Calculated properties

amorphous form of InGaZnO₄, O atom (bonded to 2 In and 2 Zn; 2.69 Å from the defect) at an O vacancy holding two H (charge 0; as two H on metals; the missing O was bonded to 3 In and 1 Ga; nearest metals Ga at 1.7 Å, In at 2.1 Å, In at 2.3 Å, In at 2.6 Å and Zn at 3.4 Å) by r2SCAN (remark: not checked against measurements; a learned potential made the glass; with the core hole its sign may differ) => initial-state O 1s binding-energy shift (relative to its element's mean in the defect-free film) -0.19 eV, initial-state O 1s binding-energy shift (relative to the same atom without the defect) -0.11 eV